Calculated properties

According to r2SCAN+rVV10, the etch step (*N)3Si(NH2) + HF(g) → (*N)3SiF + NH3(g) (HF replacing NH2, with a neighbouring group of the surface as the proton's relay) on a-Si₃N₄ (NH₂ areal density = 4.3 nm⁻², NH areal density = 4.3 nm⁻²) (Si center with Si-N distances of 1.73, 1.73, 1.79 and 1.79 Å before reaction, 1.73 Å bond cleaved, 1.16 nm² simulation cell) (remark: its edge-sharing tetrahedra may be unusually reactive; one patch of a glass that a learned potential made; one site of one small amorphous model; the surface is metastable, as it has a lower form) has a zero-point contribution to ΔE_rxn from separated reactants to separated products of 0.04 eV.